Computed values

| crystal | space group | theory | remark | alloy formation enthalpy from the P6/mmm parent compounds TiB2 and HfB2 [meV per atom] |
|---|---|---|---|---|
| Hf3TiB8 | P6/mmm | MS2 | doubtful: it includes the strain energy of another functional's geometry | 14.28 |